{"formula": "AlH(CH3) adsorbed on (110)-oriented, Al/Co-terminated CoAl after prior adsorption of 3.3 PF3 per nm²", "case": "periodic surface cell of 0.91 square nanometres", "xc": "rev-vdW-DF2", "remark": "a bond is so stretched that an adsorbate may be little more than its pieces", "nearest-neighbour Al_ads–Co_surf distance [Å]": 2.35, "shortest adsorbate-surface Al-Al bond length [Å]": 2.82, "nearest-neighbour H_ads–Co_surf distance [Å]": 1.53, "aluminum–carbon bond length in the adsorbate [Å]": 1.95, "carbon–hydrogen bond length in the adsorbate [Å]": 1.10}